We ran r2SCAN on CuTi3PS4 in P2/m and found that its average volume per atom is 17 Å³ per atom.
We ran r2SCAN on Ba2PdAu in Fm-3m and found that its average volume per atom is 30 Å³ per atom.
When Pm2SnI2 in R-3m is calculated with vdW-DF3-opt2, the average volume per atom is 36 Å³ per atom.
When Ag2TaSbO6 in R-3 is calculated with r2SCAN+rVV10, the average volume per atom is 12 Å³ per atom.